Simulation summary

NbO$_{6}$Re(001) surface in P$\bar{1}$, #2 by r2SCAN+rVV10 -> IE (semilocal DFT) 8.89 eV, semilocal electron affinity χ = E$_{vac}$ − E$_{C}$ 7.82 eV
BaN$_{2}$O$_{4}$SrTa$_{2}$(001) surface in Pmma, #51 by r2SCAN+rVV10 (remark: the crystal distorts in a learned potential) -> IE (semilocal DFT) 4.79 eV, semilocal electron affinity χ = E$_{vac}$ − E$_{C}$ 3.78 eV
AlBO$_{3}$(110) surface in C2/c, #15 by r2SCAN+rVV10 -> IE (semilocal DFT) 7.44 eV, semilocal electron affinity χ = E$_{vac}$ − E$_{C}$ -0.05 eV
Ga$_{2}$O$_{3}$(0001) surface in R$\bar{3}$m, #166 by r2SCAN+rVV10 (remark: the crystal distorts in a learned potential) -> IE (semilocal DFT) 8.37 eV, semilocal electron affinity χ = E$_{vac}$ − E$_{C}$ 5.23 eV; vs expt.: Ga2O3 (C2/m): electron affinity 4 eV
AlCd$_{2}$LiTe$_{4}$(110) surface in Pmn2$_{1}$, #31 by r2SCAN+rVV10 -> IE (semilocal DFT) 5.59 eV, semilocal electron affinity χ = E$_{vac}$ − E$_{C}$ 3.33 eV
AlAs$_{2}$Cs$_{3}$Li$_{2}$Te(001) surface in Cmme, #67 by r2SCAN+rVV10 -> IE (semilocal DFT) 1.69 eV, semilocal electron affinity χ = E$_{vac}$ − E$_{C}$ -0.09 eV
ClF$_{2}$Ga(100) surface in P2$_{1}$/c, #14 by r2SCAN+rVV10 (remark: the crystal distorts in a learned potential) -> IE (semilocal DFT) 8.73 eV, semilocal electron affinity χ = E$_{vac}$ − E$_{C}$ 3.81 eV
BGdO$_{3}$(011) surface in Pnma, #62, against: SiC by DFT (r2SCAN) (remark: about 1.0 eV more on a face of like energy; the crystal distorts in a learned potential) -> IE (semilocal DFT) 5.97 eV, semilocal electron affinity χ = E$_{vac}$ − E$_{C}$ 1.62 eV